At the r2SCAN meta-GGA level, wurtzite AlN with La on 8.33% of the cation sites, with the dopants filling adjacent basal planes in turn (stress-free, Al44La4N48 cell, single domain) (remark: the same calculation in r2SCAN+rVV10 missed its lab check) shows a piezoelectric coefficient d33 of 6.5 pm/V, a piezoelectric coefficient d31 of -2.6 pm/V, a piezoelectric coefficient d15 of -5.5 pm/V and a d33,f with in-plane substrate clamping, along c of 4.76 pm/V.

At the DFT-LDA level, polar orthorhombic (Pca21) HfO₂ with Nb on 12.5% of the cation sites and N on 6.25% of the anion sites (0 GPa, Hf₂₈Nb₄O₆₀N₄ quasirandom supercell, single configuration, single domain, 1-axis on the long axis, 3-axis on the polarization vector as defined from cubic fluorite) (remark: not checked against measurements) shows a piezoelectric coefficient d33 of -1.7 pm/V, a piezoelectric coefficient d31 of -2.0 pm/V, a piezoelectric coefficient d32 of -1.8 pm/V, a piezoelectric coefficient d15 of -2.8 pm/V, a piezoelectric coefficient d24 of 7.7 pm/V and a d33,f with in-plane substrate clamping, along c of -3.03 pm/V.

At the HSE06 hybrid DFT level, Mg/Si co-substituted wurtzite Al₀.₆₇Sc₀.₃₃N with cation-site fractions of 8.33% Mg and 8.33% Si (cell and ions relaxed to zero stress, one Al₂₄Sc₁₆Si₄Mg₄N₄₈ SQS cell, single ferroelectric domain) (remark: the same calculation in r2SCAN+rVV10 missed its lab check) shows a piezoelectric coefficient d33 of 25.8 pm/V, a piezoelectric coefficient d31 of -9.1 pm/V, a piezoelectric coefficient d15 of -2.4 pm/V and a d33,f with in-plane substrate clamping, along c of 13.48 pm/V.

At the DFT (PBEsol) level, HfO₂ (polar orthorhombic, No. 29) doped with In and Nb on 12.5% and 12.5% of the cation sites respectively (0 GPa, Hf₂₄In₄Nb₄O₆₄ quasirandom supercell, single configuration, single domain, 1-axis on the long axis, 3-axis on the polarization vector as defined from cubic fluorite) (remark: not checked against measurements) shows a piezoelectric coefficient d33 of -2.2 pm/V, a piezoelectric coefficient d31 of -6.1 pm/V, a piezoelectric coefficient d32 of -1.5 pm/V, a piezoelectric coefficient d15 of -4.5 pm/V, a piezoelectric coefficient d24 of 8.4 pm/V and a d33,f with in-plane substrate clamping, along c of -4.26 pm/V.